Simulation summary

formula & case & functional & remark & tail-group tilt (from surface normal) [degrees] \\
\hline
adsorbate-free Au(111) surface & ordered monolayer of the phosphonic acid C11H23O3P (R-PO(OH)2 → RPO3H* + ½ H2, R = undec-10-enyl), packing density 4.58 molecules/nm², 1 per supercell & rev-vdW-DF2 & this kind of calculation missed its lab check; such tilts were far too large; without the herringbone reconstruction & 37 \\
adsorbate-free Co(0001) surface & ordered monolayer of the phosphonic acid C11H26NO3P (R-PO(OH)2 → RPO3H* + ½ H2, R = 11-aminoundecyl), packing density 4.76 molecules/nm², 1 per supercell & rev-vdW-DF2 & this kind of calculation missed its lab check; such tilts were far too large & 21 \\
bare wurtzite ZnO(10-10) & ordered monolayer of the carboxylic acid C13H26O2 (R-COOH → RCOO* + H*, R = dodecyl, H* on a surface anion), 2.98 molecules per nm², 1 per cell & rev-vdW-DF2 & this kind of calculation missed its lab check; such tilts were far too large & 56 \\
adsorbate-free Ni(111) surface & ordered monolayer of the phosphonic acid C12H11O3P (R-PO(OH)2 → RPO3H* + ½ H2, R = biphenyl-4-yl), packing density 3.21 molecules/nm², 1 per supercell & rev-vdW-DF2 & this kind of calculation missed its lab check; such tilts were far too large & 46 \\
bare tetragonal SrTiO3(001), TiO2-ended & ordered monolayer of the alcohol C8H18O (R-OH → RO* + H*, R = octyl, H* on a surface anion), 3.3 molecules per nm², 1 per cell & rev-vdW-DF2 & this kind of calculation missed its lab check; such tilts were far too large & 56 \\
clean GaN(10-10) & ordered monolayer of the thiol C4H10S (R-SH → RS* + H*, R = butyl, H* on a surface anion), packing density 3.04 molecules/nm², 1 per supercell & rev-vdW-DF2 & this kind of calculation missed its lab check; such tilts were far too large & 67 \\
pristine (110) surface of rutile TiO₂ & ordered monolayer of the carboxylic acid C7H5F9O2 (R-COOH → RCOO* + H*, R = 1H,1H,2H,2H-perfluorohexyl, H* on a surface anion), packing density 2.61 molecules/nm², 1 per supercell & rev-vdW-DF2 & this kind of calculation missed its lab check; sensitive to the slab's thickness; such tilts were far too large & 57 \\
adsorbate-free Ag(111) surface & ordered monolayer of the carboxylic acid C7H6O2 (R-COOH → RCOO* + ½ H2, R = phenyl), packing density 3.47 molecules/nm², 1 per supercell & rev-vdW-DF2 & this kind of calculation missed its lab check; such tilts were far too large & 22 \\
α-quartz SiO₂(0001) surface with a geminal silanol density of 9.7 nm⁻² & ordered monolayer of the silanetriol C6H3F5O3Si (O-H* + R-Si(OH)3 → O-Si(OH)2R* + H2O, R = pentafluorophenyl), packing density 2.44 molecules/nm², 1 per supercell & rev-vdW-DF2 & this kind of calculation missed its lab check; such tilts were far too large; the silanes aren't cross-linked & 51 \\
clean RuAl(110) & ordered monolayer of the carboxylic acid C12H24O2 (R-COOH → RCOO* + ½ H2, R = undecyl), packing density 3.99 molecules/nm², 1 per supercell & rev-vdW-DF2 & this kind of calculation missed its lab check; r2SCAN+rVV10's magnetism here may be an artefact; such tilts were far too large & 44 \\
clean MgO(100) & ordered monolayer of the sulfonic acid C12H26O3S (R-SO3H → RSO3* + H*, R = dodecyl, H* on a surface anion), packing density 3.79 molecules/nm², 1 per supercell & rev-vdW-DF2 & this kind of calculation missed its lab check; such tilts were far too large & 49 \\
pristine (110) surface of rutile SnO₂ & ordered monolayer of the carboxylic acid C13H23F3O2 (R-COOH → RCOO* + H*, R = 12,12,12-trifluorododecyl, H* on a surface anion), packing density 2.33 molecules/nm², 1 per supercell & rev-vdW-DF2 & this kind of calculation missed its lab check; sensitive to the slab's thickness; such tilts were far too large & 66 \\
bare Ir(111) & ordered monolayer of the carboxylic acid C11H5F17O2 (R-COOH → RCOO* + ½ H2, R = 1H,1H,2H,2H-perfluorodecyl), 2.62 molecules per nm², 1 per cell & rev-vdW-DF2 & this kind of calculation missed its lab check; such tilts were far too large & 51 \\
hydroxylated monoclinic HfO2(001), with 7.6 bridging OH per nm² & ordered monolayer of the silanetriol C10H7F17O3Si (O-H* + R-Si(OH)3 → O-Si(OH)2R* + H2O, R = 1H,1H,2H,2H-perfluorodecyl), 3.79 molecules per nm², 1 per cell & rev-vdW-DF2 & this kind of calculation missed its lab check; such tilts were far too large; the silanes aren't cross-linked & 17 \\
uncovered β-Mo₂N (001) surface & ordered monolayer of the amine C8H19N (R-NH2 → RNH2*, R = octyl), packing density 5.54 molecules/nm², 1 per supercell & rev-vdW-DF2 & this kind of calculation missed its lab check; r2SCAN+rVV10's magnetism here may be an artefact; such tilts were far too large & 22 \\
adsorbate-free Rh(111) surface & ordered monolayer of the phosphonic acid C7H9O3P (R-PO(OH)2 → RPO3H* + ½ H2, R = benzyl), packing density 3.22 molecules/nm², 1 per supercell & rev-vdW-DF2 & this kind of calculation missed its lab check; such tilts were far too large & 58 \\
adsorbate-free Pt(111) surface & ordered monolayer of the carboxylic acid C12H22O2 (R-COOH → RCOO* + ½ H2, R = undec-10-enyl), packing density 3.75 molecules/nm², 1 per supercell & rev-vdW-DF2 & this kind of calculation missed its lab check; such tilts were far too large & 47 \\